[LDA] MgPd5Cd2 [#139]: energy of formation = -0.5 eV/atom